Calculated properties

compound  space group  case  functional  remark  energy to exchange two nearby atoms [eV]
YMoC₂  Pnma  Mo_Y–Y_Mo double antisite, charge: 0  r2SCAN  -  3.45
SrMgGe  Pnma  Mg_Sr–Sr_Mg double antisite, charge: 0  r2SCAN  -  1.61
Ti3GeC2  P63/mmc  Ge and Ti on each other's sites, charge: 0  r2SCAN  -  4.86
Zn₂Ge₃O₈  C2/m  Ge_Zn–Zn_Ge double antisite, charge: 0  r2SCAN  -  1.58
ζ-Mn₂N  -  Mn_N–N_Mn double antisite, charge: 0  r2SCAN  ends as another defect, in which an exchanged atom lies far from the site that it was given  4.70
Li₂W₂O₇  P-1  Li_W–W_Li double antisite, charge: 0  r2SCAN  -  3.03
Hf12ZrN7  R-3  Hf and Zr on each other's sites, charge: 0  r2SCAN  -  -0.03
CaRh₃B₂  P6/mmm  B_Ca–Ca_B double antisite, charge: 0  r2SCAN  ends as another defect, in which an exchanged atom lies far from the site that it was given  5.14
η-Ti₃Cu₃O  -  Cu_Ti–Ti_Cu double antisite, charge: 0  r2SCAN  -  1.42
LaNiGa₂  Cmmm  Ga_Ni–Ni_Ga double antisite, charge: 0  r2SCAN  -  0.92
CrB-type YSi  Cmcm  Si_Y–Y_Si double antisite, charge: 0  r2SCAN  ends as another defect, in which an exchanged atom lies far from the site that it was given  5.03
tetragonal LaOF  -  F_O–O_F double antisite, charge: 0  r2SCAN  -  0.46
Fe13Ge3  Pm-3m  Fe and Ge on each other's sites, charge: 0  r2SCAN  -  0.02
SrNiRhSn₂  P4/nmm  Ni_Rh–Rh_Ni double antisite, charge: 0  r2SCAN  -  0.45
chalcostibite CuSbS₂  -  Cu_Sb–Sb_Cu double antisite, charge: 0  r2SCAN+rVV10  -  1.95
SrAu₂Sn₂  P4/nmm  Au_Sn–Sn_Au double antisite, charge: 0  r2SCAN  -  0.78
Fe-langasite Sr₃Fe₃NbSi₂O₁₄  -  Fe_Nb–Nb_Fe double antisite, charge: 0  r2SCAN+U  -  0.58
Pt2Al  Pnma  Al and Pt on each other's sites, charge: 0  r2SCAN  -  1.70
SrNiIn₄  Cmcm  In_Ni–Ni_In double antisite, charge: 0  r2SCAN  -  1.49
SrMg₃SiN₄  I4₁/a  Mg_Si–Si_Mg double antisite, charge: 0  r2SCAN  -  1.21
inverse spinel Zn₂SnO₄  Imma  Sn_Zn–Zn_Sn double antisite, charge: 0  r2SCAN  -  0.49
Ca2CrN3  P-1  Ca and Cr on each other's sites, charge: 0  r2SCAN  -  6.31
TaW₇  Im-3m  Ta_W–W_Ta double antisite, charge: 0  r2SCAN  -  0.02
NbNi₄P₁₆  C2/c  Nb_Ni–Ni_Nb double antisite, charge: 0  r2SCAN  -  3.74
FeTi₂O₂(PO₄)₂  P2₁/c  Fe_Ti–Ti_Fe double antisite, charge: 0  r2SCAN+U  -  1.34
MoSi2-type Zr2Pd  I4/mmm  Pd and Zr on each other's sites, charge: 0  r2SCAN  -  2.12
Sr₂CuFeO₃S  P4/nmm  Cu_Fe–Fe_Cu double antisite, charge: 0  r2SCAN  -  2.22
ordered WSe₀.₅S₁.₅  P-6m2  S_Se–Se_S double antisite, charge: 0  r2SCAN+rVV10  -  -0.13
rutile GeO₂  P4₂/mnm  Ge_O–O_Ge double antisite, charge: 0  r2SCAN  ends as another defect, in which an exchanged atom lies far from the site that it was given  15.89
chalcopyrite CuBSe₂  I4̄2d  single B ↔ Cu site swap, charge: 0  r2SCAN  -  2.21
L12 PdCu₃  -  Cu_Pd–Pd_Cu double antisite, charge: 0  r2SCAN  -  0.33
TeO₂  Fdd2  O_Te–Te_O double antisite, charge: 0  r2SCAN  ends as another defect, in which an exchanged atom lies far from the site that it was given  5.89